a-InGaZnO4 (low density, 5.53 g/cc), O atom (bonded to 1 In and 2 Ga; 2.81 Å from the defect) at interstitial H (charge -1; as H on metal; nearest metals Ga at 1.5 Å, Ga at 2.5 Å, Zn at 2.8 Å, Ga at 3.3 Å and Ga at 3.4 Å) / r²SCAN (remark: such values missed their lab check; a learned potential made the glass; usually not the lowest form at this charge; includes a lasting rearrangement of the glass) / ¹⁷O NMR quadrupolar coupling parameter C_Q 5.01 MHz / asymmetry η_Q of the quadrupole coupling tensor 0.19
amorphous In-Ga-Zn-O (In:Ga:Zn = 1:1:2), O atom (bonded to 1 Ga and 2 Zn; 2.99 Å from the defect) at an O vacancy holding one H (charge +1; as H on metal; the missing O was bonded to 1 Ga and 2 Zn; nearest metals Ga at 1.8 Å, Zn at 2.0 Å, Zn at 2.5 Å, Zn at 3.5 Å and Zn at 3.7 Å) / r²SCAN (remark: such values missed their lab check; a learned potential made the glass) / ¹⁷O NMR quadrupolar coupling parameter C_Q 4.93 MHz / asymmetry η_Q of the quadrupole coupling tensor 0.66
amorphous In-Ga-Zn-O (In:Ga:Zn = 2:2:1), O atom (bonded to 2 In and 1 Ga at 1.81 to 2.12 Å), quenched, defect-free, sample ID 1 / r²SCAN (remark: such values missed their lab check; a learned potential made the glass) / ¹⁷O NMR quadrupolar coupling parameter C_Q 6.56 MHz / asymmetry η_Q of the quadrupole coupling tensor 0.26
amorphous In-Ga-Zn-O (In:Ga:Zn = 1:2:1), O atom (bonded to 1 In, 1 Ga and 1 Zn; 3.55 Å from the defect) at an O vacancy holding one H (charge -1; as H on metal; the missing O was bonded to 1 In, 2 Ga and 1 Zn; nearest metals Ga at 1.6 Å, In at 1.8 Å, Ga at 2.1 Å, Zn at 2.6 Å and Zn at 3.6 Å) / LAK on r2SCAN geometries (remark: such values missed their lab check; a learned potential made the glass; metals trap two of the electrons, and in HSE06 such forms are almost never as stable as charge +1; the sign means little, as η is near 1) / ¹⁷O NMR quadrupolar coupling parameter C_Q -3.97 MHz
amorphous In-Ga-Zn oxide (In:Ga:Zn = 3:1:2), O atom (bonded to 2 In and 2 Zn; 3.52 Å from the defect) at interstitial H (charge -1; as a hydroxyl; nearest metals Ga at 2.4 Å, In at 2.6 Å, In at 2.7 Å, Zn at 3.3 Å and In at 3.6 Å) / LAK on r2SCAN geometries (remark: such values missed their lab check; a learned potential made the glass; it may ionize in a larger cell; metals trap two of the electrons, and in HSE06 such forms are almost never as stable as charge +1) / ¹⁷O NMR quadrupolar coupling parameter C_Q 3.61 MHz
amorphous In2O3, O atom (bonded to 4 In; to 3 In without the defect; 2.89 Å from the defect) at interstitial H (charge -1; as H on metal; nearest metals In at 1.7 Å, In at 2.0 Å, In at 3.0 Å, In at 3.1 Å and In at 3.1 Å) / HSE06 on r2SCAN geometries (remark: such values missed their lab check; a learned potential made the glass; usually not the lowest form at this charge; includes a lasting rearrangement of the glass; the sign means little, as η is near 1) / ¹⁷O NMR quadrupolar coupling parameter C_Q -2.12 MHz
amorphous In-Ga-O with In:Ga = 1:5, O atom (bonded to 2 Ga; to 3 Ga without the defect; 2.82 Å from the defect) at interstitial H (charge -1; as a hydroxyl; nearest metals Ga at 2.5 Å, In at 2.6 Å, Ga at 2.7 Å, Ga at 3.0 Å and Ga at 3.1 Å) / r²SCAN (remark: such values missed their lab check; a learned potential made the glass; metals trap two of the electrons, and in HSE06 such forms are almost never as stable as charge +1) / ¹⁷O NMR quadrupolar coupling parameter C_Q -4.98 MHz / asymmetry η_Q of the quadrupole coupling tensor 0.81
amorphous In-Ga-Zn-O (In:Ga:Zn = 5:1:6), O atom (bonded to 3 In and 1 Zn at 2.04 to 2.25 Å), quenched, defect-free, sample ID 2 / HSE06 on r2SCAN geometries (remark: such values missed their lab check; a learned potential made the glass) / ¹⁷O NMR quadrupolar coupling parameter C_Q -2.42 MHz
amorphous Ga-Zn oxide (Ga:Zn = 5:1), O atom (bonded to 4 Ga; 3.70 Å from the defect) at interstitial H (charge -1; as H on metal; nearest metals Ga at 1.5 Å, Ga at 1.8 Å, Ga at 3.0 Å, Ga at 3.1 Å and Ga at 3.2 Å) / LAK on r2SCAN geometries (remark: such values missed their lab check; a learned potential made the glass; usually not the lowest form at this charge) / ¹⁷O NMR quadrupolar coupling parameter C_Q 2.77 MHz
amorphous In-Ga-Zn oxide (In:Ga:Zn = 3:1:1), O atom (bonded to 3 In at 2.04 to 2.16 Å), defect-free, quenched sample 3 / r²SCAN (remark: such values missed their lab check; a learned potential made the glass) / ¹⁷O NMR quadrupolar coupling parameter C_Q 2.96 MHz / asymmetry η_Q of the quadrupole coupling tensor 0.83
amorphous In-Ga-Zn-O (In:Ga:Zn = 2:1:1), O atom (bonded to 1 In, 2 Ga and 1 Zn at 1.88 to 2.28 Å), quenched, defect-free, sample ID 3 / HSE06 on r2SCAN geometries (remark: such values missed their lab check; a learned potential made the glass) / ¹⁷O NMR quadrupolar coupling parameter C_Q 2.91 MHz
amorphous In-Ga-Zn oxide (In:Ga:Zn = 2:1:3), O atom (bonded to 1 In and 3 Zn; 3.64 Å from the defect) at interstitial H (charge -1; as H on metal; nearest metals Zn at 1.6 Å, Zn at 1.9 Å, Zn at 2.8 Å, Zn at 3.0 Å and In at 3.1 Å) / LAK on r2SCAN geometries (remark: such values missed their lab check; a learned potential made the glass; the structure isn't a minimum in HSE06; usually not the lowest form at this charge) / ¹⁷O NMR quadrupolar coupling parameter C_Q 2.21 MHz
amorphous In-Ga-Zn-O (In:Ga:Zn = 1:4:1), O atom (bonded to 2 Ga and 1 Zn; 3.42 Å from the defect) at an O vacancy (charge 0; the missing O was bonded to 3 Ga; nearest metals Ga at 1.6 Å, Ga at 1.7 Å, Ga at 2.4 Å, Ga at 2.8 Å and Ga at 3.2 Å) / LAK on r2SCAN geometries (remark: such values missed their lab check; a learned potential made the glass) / ¹⁷O NMR quadrupolar coupling parameter C_Q 4.90 MHz
amorphous In-Ga-O with In:Ga = 3:1, O atom (bonded to 3 In; 2.04 Å from the defect) at interstitial H (charge -1; as a hydroxyl; nearest metals In at 2.6 Å, In at 2.7 Å, In at 2.8 Å, In at 2.9 Å and In at 3.1 Å) / LAK on r2SCAN geometries (remark: such values missed their lab check; a learned potential made the glass; it may ionize in a larger cell; metals trap two of the electrons, and in HSE06 such forms are almost never as stable as charge +1) / ¹⁷O NMR quadrupolar coupling parameter C_Q 3.46 MHz
amorphous In-Ga-Zn-O (In:Ga:Zn = 4:2:3), O atom (bonded to 2 In, 1 Ga and 1 Zn; 3.99 Å from the defect) at interstitial H (charge +1; as a hydroxyl; nearest metals Zn at 2.5 Å, In at 2.6 Å, Ga at 2.6 Å, In at 3.3 Å and Ga at 3.4 Å) / LAK on r2SCAN geometries (remark: such values missed their lab check; a learned potential made the glass; includes a lasting rearrangement of the glass) / ¹⁷O NMR quadrupolar coupling parameter C_Q 2.66 MHz
amorphous In-Ga-Zn-O (In:Ga:Zn = 1:3:6), O atom (bonded to 1 Ga and 2 Zn; 3.68 Å from the defect) at interstitial H (charge +1; as a hydroxyl; nearest metals Zn at 2.5 Å, Zn at 2.7 Å, In at 2.7 Å, Zn at 2.7 Å and Ga at 2.8 Å) / HSE06 on r2SCAN geometries (remark: such values missed their lab check; a learned potential made the glass; includes a lasting rearrangement of the glass) / ¹⁷O NMR quadrupolar coupling parameter C_Q 3.57 MHz
amorphous In-Ga-Zn-O (In:Ga:Zn = 1:3:2), O atom (bonded to 1 In and 3 Zn; 2.70 Å from the defect) at an O vacancy (charge 0; the missing O was bonded to 1 Ga and 3 Zn; nearest metals Zn at 1.4 Å, Ga at 1.6 Å, Zn at 2.0 Å, Zn at 2.0 Å and Ga at 3.1 Å) / HSE06 on r2SCAN geometries (remark: such values missed their lab check; a learned potential made the glass; the sign means little, as η is near 1) / ¹⁷O NMR quadrupolar coupling parameter C_Q -2.46 MHz
amorphous In-Ga-Zn-O (In:Ga:Zn = 1:1:4), O atom (bonded to 1 Ga and 3 Zn; 3.67 Å from the defect) at an O vacancy holding one H (charge -1; as H on metal; the missing O was bonded to 1 In and 3 Zn; nearest metals Ga at 1.5 Å, In at 1.8 Å, Zn at 2.5 Å, Zn at 2.6 Å and Zn at 3.3 Å) / r²SCAN (remark: such values missed their lab check; a learned potential made the glass; metals trap two of the electrons, and in HSE06 such forms are almost never as stable as charge +1) / ¹⁷O NMR quadrupolar coupling parameter C_Q 4.07 MHz / asymmetry η_Q of the quadrupole coupling tensor 0.49
amorphous Ga-Zn-O with Ga:Zn = 1:5, O atom (bonded to 1 Ga and 3 Zn; 3.48 Å from the defect) at an O vacancy holding two H (charge +2; as one H on metal and a hydroxyl; the missing O was bonded to 2 Ga and 1 Zn; nearest metals Ga at 1.4 Å, Zn at 1.9 Å, Ga at 2.3 Å, Zn at 3.6 Å and Zn at 3.6 Å) / HSE06 on r2SCAN geometries (remark: such values missed their lab check; a learned potential made the glass; includes a lasting rearrangement of the glass) / ¹⁷O NMR quadrupolar coupling parameter C_Q -3.61 MHz
amorphous Ga-Zn oxide (Ga:Zn = 1:2), O atom (bonded to 2 Ga and 1 Zn; 2.89 Å from the defect) at an O vacancy (charge 0; the missing O was bonded to 2 Ga and 2 Zn; nearest metals Ga at 1.6 Å, Ga at 1.7 Å, Zn at 2.6 Å, Zn at 2.8 Å and Zn at 3.3 Å) / LAK on r2SCAN geometries (remark: such values missed their lab check; a learned potential made the glass; includes a lasting rearrangement of the glass) / ¹⁷O NMR quadrupolar coupling parameter C_Q 4.17 MHz
Ga2O3 with an amorphous structure, O atom (bonded to 3 Ga; 2.98 Å from the defect) at interstitial H (charge -1; as a hydroxyl; nearest metals Ga at 2.3 Å, Ga at 2.5 Å, Ga at 2.6 Å, Ga at 2.9 Å and Ga at 3.2 Å) / LAK on r2SCAN geometries (remark: such values missed their lab check; a learned potential made the glass; metals trap two of the electrons, and in HSE06 such forms are almost never as stable as charge +1; includes a lasting rearrangement of the glass) / ¹⁷O NMR quadrupolar coupling parameter C_Q 6.09 MHz
amorphous In-Zn-O with In:Zn = 1:5, O atom (bonded to 1 In and 3 Zn; 3.87 Å from the defect) at an O vacancy (charge +2; the missing O was bonded to 4 Zn; nearest metals Zn at 1.9 Å, Zn at 2.3 Å, Zn at 2.3 Å, Zn at 2.6 Å and Zn at 3.1 Å) / r²SCAN (remark: such values missed their lab check; a learned potential made the glass) / ¹⁷O NMR quadrupolar coupling parameter C_Q 1.91 MHz / asymmetry η_Q of the quadrupole coupling tensor 0.89
amorphous In-Zn oxide (In:Zn = 1:1), O atom (bonded to 3 In and 1 Zn at 2.19 to 2.26 Å), defect-free, quenched sample 2 / r2SCAN with semicore states (remark: such values missed their lab check; a learned potential made the glass) / ¹⁷O NMR quadrupolar coupling parameter C_Q -2.60 MHz